Calculations on an In atom (with a share of the trapped electrons; neighbours O at 2.13, 2.18 and 2.34 Å; nearest metal Zn at 2.61 Å; 2.87 Å from the defect) at interstitial H (charge -1; as a hydroxyl; nearest metals In at 2.7 Å, In at 2.8 Å, In at 2.9 Å, Ga at 2.9 Å and Zn at 3.1 Å) in amorphous In-Ga-Zn-O (In:Ga:Zn = 3:1:1) with LAK on r²SCAN geometries (remark: such values missed their lab check, which had only other elements; a learned potential made the glass; it may ionize in a larger cell; metals trap two of the electrons, and in HSE06 such forms are almost never as stable as charge +1; includes a lasting rearrangement of the glass) yield a nuclear quadrupole interaction constant C_Q(¹¹⁵In) of 279 MHz and a quadrupolar asymmetry parameter η_Q of 0.82.
Calculations on the reaction Me-amd* + O* → CH3NC(CH3)NCH2* + OH* on Ni(111) (Me-amd: N,N'-dimethylacetamidinate) with rev-vdW-DF2 (remark: not checked against measurements) yield an energy change of the surface reaction, each species adsorbed on its own of 0.03 eV.
Calculations on gaseous B(SH)3⁺ (doublet, cation of: tris(sulfanyl)borane) with ωB97X-D3(BJ) yield a shortest B–S bond length (central atom to ligand) of 1.733 Å, a largest B–S separation between centre and ligand of 1.846 Å, a smallest S–B–S bond angle of 99 ° and a largest angle subtended at B by two S atoms of 132 °.
With RPBE//rev-vdW-DF2, we obtain for H2 adsorbed on Al/Rh-terminated RhAl(110) (remark: the same calculation in rev-vdW-DF2 missed its lab check on binding energies) an adsorption free energy in the harmonic approximation at 200 °C and 10 Pa of 0.65 eV, an adsorption free energy in the harmonic approximation at 300 °C and 10 Pa of 0.85 eV and an adsorption free energy in the harmonic approximation at 400 °C and 10 Pa of 1.04 eV.